First-principles data

At the r2SCAN + spin-orbit coupling level, IrLaP (space group I41md) (r2SCAN-optimized geometry) shows an average carrier speed at the Fermi level of 3.63 ×10⁵ m/s.
At the r2SCAN + spin-orbit coupling level, ReLu2C2 (space group Pnma) (relaxed using the r2SCAN functional, b the shortest axis and c the longest) shows an average carrier speed at the Fermi level of 3.76 ×10⁵ m/s.
At the r²SCAN level, full-Heusler SnNbNi2 (r2SCAN-optimized geometry) (remark: the lattice has imaginary phonons at 295 K in one or more functionals) shows an average carrier speed at the Fermi level of 4.77 ×10⁵ m/s.
According to PBEsol, elemental potassium (K) (space group Cmcm) (r²SCAN geometry, a < b < c setting) (remark: in the main functional it relaxed into a higher symmetry) has an average carrier speed at the Fermi level of 7.86 ×10⁵ m/s.
At the LAK level, Ni2BaP4 (space group I4/mmm) (r2SCAN-optimized geometry) shows an average carrier speed at the Fermi level of 5.03 ×10⁵ m/s.
According to LAK, Rh3Li2B2 (space group Pbam) (r2SCAN-relaxed structure, c < a < b) has an average carrier speed at the Fermi level of 6.80 ×10⁵ m/s.
At the PBEsol level, Cu4La5P4O4Cl2 (space group I4/mmm) (r2SCAN-optimized geometry) shows an average carrier speed at the Fermi level of 4.59 ×10⁵ m/s.
According to r2SCAN + spin-orbit coupling, Pd3CdO4 (space group Pm-3n) (r2SCAN-optimized geometry) (remark: it has a gap, or nearly one, in some functional, so may be no metal) has an average carrier speed at the Fermi level of 1.77 ×10⁵ m/s.